Within r2SCAN+rVV10, Cs4Sb2S5 [C2] is found to have a density of 3.69 g/cm³, an energy above competing phases of 19 meV/atom and a cohesive energy of 3.26 eV/atom.
Within r2SCAN+U, Mn2OBr2 [I4/mmm] is found to have a density of 4.20 g/cm³.
Within DFT (r2SCAN), CuMn2Sr2Sb4 [P4mm] is found to have a volume of 25.9 Å³ per atom.
Within DFT (r2SCAN), Heusler Rh2CuSn [Fm-3m] is found to have a magnetic moment of 0.00 μB per atom.
Li3MgNi4O8 [R-3m] was studied in DFT (r2SCAN), where its energy above competing phases equals 26 meV/atom and its states at Fermi level equals 0.11 per eV per atom.
Within r2SCAN+U, CrVCl2F4 [C2/c] is found to have a formation energy of -2.55 eV per atom.
Within r2SCAN+rVV10, TiF4 [P21/m] (spin-unpolarized) is found to have a volume of 13.7 Å³ per atom.
Within DFT (r2SCAN), KZnMoF6 [Pmma] is found to have a magnetic moment of 0.00 μB per atom.
PbPdSr [P-62m] was studied in DFT (r2SCAN), where its density equals 8.61 g/cm³, its cohesive energy equals 3.56 eV/atom and its states at Fermi level equals 0.449 per eV per atom.
BaCo2O4 [Ama2] was studied in r2SCAN+U, where its density equals 4.91 g/cm³.
MgSr2O2Cl2 [P21/m] was studied in hybrid DFT (HSE06), where its calculated band gap equals 5.09 eV.
Hf3In2Lu2O12 [P-1] was studied in DFT (r2SCAN), where its density equals 9.14 g/cm³, its energy above competing phases equals 33 meV/atom and its cohesive energy equals 6.79 eV/atom.